Computed values

Pd5Cu2In (space group #139) by r²SCAN (remark: metallic, and in good metals electrons carry most of the heat) -> bulk over shear modulus 3.58, longitudinal sound speed 4.55 km/s, transverse sound speed 2.05 km/s, mean sound speed 2.32 km/s, Debye temperature 281 K, minimum lattice thermal conductivity 0.80 W/(m K)
γ-CoV2O6 (space group #2) by r2SCAN+U -> bulk over shear modulus 1.81, longitudinal sound speed 6.36 km/s, transverse sound speed 3.59 km/s, mean sound speed 3.99 km/s, Debye temperature 533 K, minimum lattice thermal conductivity 1.5 W/(m K)